Calculated properties

1. monoclinic YSc2Al3N6 (P2/m, No. 10): PBEsol (remark: doubtful: the cell and its end members may not have kept one structure) excess enthalpy over a mechanical mixture of P2/m YSc5N6 and P2/m YAl5N6 151.1 meV per atom